formula & symmetry & system & theory & remark & result & measured \\
\hline
ordered ZnTe$_{0.25}$S$_{0.25}$Se$_{0.5}$ & P3m1 & +2% (0001) biaxial strain, out-of-plane dimension fixed & r2SCAN & - & direction-averaged hole mass m$_h$ (harmonic mean) 0.323 mₑ; ⟨σ$_∥$⟩ (tension positive) 2.744 GPa & - \\
monoclinic WO3 & P21/c & +3.6% shear strain between [010] and [100] & r2SCAN & doubtful: the cells may differ in a second way, such as a distortion that only some of them made, so their differences needn't come from the stated change & direction-averaged hole mass m$_h$ (harmonic mean) 1.815 mₑ & - \\
ordered Sn$_{0.5}$Ge$_{0.5}$Se & - & 2D form, +4.8% equibiaxial in-plane strain & LAK & - & direction-averaged hole mass m$_h$ (harmonic mean) 0.471 mₑ & - \\
Cd3SeTe2 & Imm2 & - & r2SCAN & - & direction-averaged hole mass m$_h$ (harmonic mean) 0.216 mₑ & - \\
CaHf$_2$O$_6$Pb & P4/mmm & - & PBE & doubtful & direction-averaged hole mass m$_h$ (harmonic mean) 1.840 mₑ & - \\
MoO$_8$TaV & P1 & P1 atomic arrangement with 100% mixed pairs & r2SCAN & doubtful: the cell's symmetry or starting geometry may have kept it from a lower structure & direction-averaged hole mass m$_h$ (harmonic mean) 1.764 mₑ & - \\
lead metagermanate & R32 & - & r2SCAN+rVV10 & - & direction-averaged hole mass m$_h$ (harmonic mean) 0.724 mₑ & - \\
paraelectric SbSI & Pnma & +2.4% uniaxial strain along [010] & r2SCAN+D3(BJ) & doubtful & direction-averaged hole mass m$_h$ (harmonic mean) 0.548 mₑ & - \\
MgZn7O8 & Pm & -1.5% uniaxial strain along [001] & PBEsol & - & direction-averaged hole mass m$_h$ (harmonic mean) 0.508 mₑ & - \\
SiC & P3m1 & +3% biaxial strain in the (10-10) plane & r2SCAN & - & direction-averaged hole mass m$_h$ (harmonic mean) 0.540 mₑ & unstrained SiC (phase not stated): hole mass = 1 m_e \\
Ga$_3$In$_4$P$_7$ & R3m & - & PBE+D3 & - & direction-averaged hole mass m$_h$ (harmonic mean) 0.147 mₑ & - \\
ordered Ga$_{0.5}$Al$_{0.5}$N & Pmc2$_1$ & [010] axis strained by -3%, remaining dimensions unchanged & PBE & - & direction-averaged hole mass m$_h$ (harmonic mean) 0.660 mₑ; strain energy 11.29 meV/atom; applied uniaxial stress (σ > 0 for tension) -10.78 GPa & - \\
cubic lead scandium niobate & - & - & PBE+rVV10L & - & direction-averaged hole mass m$_h$ (harmonic mean) 0.455 mₑ & - \\
InGaN2 & Cm & - & PBE & - & direction-averaged hole mass m$_h$ (harmonic mean) 0.138 mₑ & - \\
Ge$_2$N$_2$O & Cmc2$_1$ & uniaxially strained by -1.5% along [001] & GLLB-SC & - & direction-averaged hole mass m$_h$ (harmonic mean) 1.730 mₑ & - \\
In2AlGaS6 & P1 & - & PBEsol & doubtful & direction-averaged hole mass m$_h$ (harmonic mean) 0.777 mₑ & - \\
CaH$_{12}$I$_2$O$_6$ & P321 & - & LAK & doubtful & direction-averaged hole mass m$_h$ (harmonic mean) 0.949 mₑ & - \\
hexagonal boron nitride & - & (0001)-plane biaxial strain: -1% & GFN1-xTB (tight binding) & doubtful & direction-averaged hole mass m$_h$ (harmonic mean) 1.227 mₑ & - \\
GeIn$_2$O$_7$Si & Cm & (010)-plane biaxial strain: +2% & r2SCAN & doubtful & direction-averaged hole mass m$_h$ (harmonic mean) 2.133 mₑ & - \\
InGaAl2O6 & R3 & +1.5% uniaxial strain along [11-20] & PBEsol & doubtful & direction-averaged hole mass m$_h$ (harmonic mean) 1.642 mₑ & - \\
ordered ZnSn$_{0.5}$Si$_{0.5}$O$_3$ & R3 & (0001)-plane biaxial strain: +1.2% & PBE & - & direction-averaged hole mass m$_h$ (harmonic mean) 2.288 mₑ; strain energy 3.680 meV/atom; ⟨σ$_∥$⟩ (tension positive) 4.510 GPa & - \\
SrPbZr2O6 & I-42m & -1.5% biaxial strain in the (001) plane & mBJ & doubtful & direction-averaged hole mass m$_h$ (harmonic mean) 1.311 mₑ & - \\
AlGaO$_3$ & R3c & - & LDA & - & direction-averaged hole mass m$_h$ (harmonic mean) 1.468 mₑ & - \\
ordered Ba$_{0.8}$Ca$_{0.2}$O & I4/mmm & (100)-plane biaxial strain: +1.6% & PBE & - & direction-averaged hole mass m$_h$ (harmonic mean) 1.121 mₑ; strain energy 3.555 meV/atom; ⟨σ$_∥$⟩ (tension positive) 1.784 GPa & - \\
Al$_2$CaHfO$_6$ & Imm2 & uniaxially strained by -1.2% along [100] & LDA & - & direction-averaged hole mass m$_h$ (harmonic mean) 1.096 mₑ & - \\
ordered Ba$_{0.5}$Sr$_{0.5}$ZrO$_3$ & Cmmm & - & PBE & - & direction-averaged hole mass m$_h$ (harmonic mean) 1.285 mₑ & - \\
Sc2InGaO6 & R3 & +1.5% uniaxial strain along [1-100] & r2SCAN & doubtful & direction-averaged hole mass m$_h$ (harmonic mean) 2.005 mₑ & - \\
ordered Mg$_{0.5}$Zn$_{0.5}$S$_{0.5}$Se$_{0.5}$ & P3m1 & +3% (0001) biaxial strain, out-of-plane dimension fixed & PBE & - & direction-averaged hole mass m$_h$ (harmonic mean) 0.504 mₑ; strain energy 14.60 meV/atom; ⟨σ$_∥$⟩ (tension positive) 3.238 GPa & - \\
BaZrO3 & I4/mcm & -1% uniaxial strain along [001] & r2SCAN & doubtful & direction-averaged hole mass m$_h$ (harmonic mean) 1.332 mₑ & - \\
LaLuMgO$_4$ & I4mm & - & PBEsol & doubtful & direction-averaged hole mass m$_h$ (harmonic mean) 2.126 mₑ & - \\
cubic SrHfO3 & Pm-3m & - & AM05 & doubtful & direction-averaged hole mass m$_h$ (harmonic mean) 1.224 mₑ & - \\
ordered PbS$_{0.25}$Se$_{0.5}$Te$_{0.25}$ & Pm & - & LDA & - & direction-averaged hole mass m$_h$ (harmonic mean) 0.184 mₑ & - \\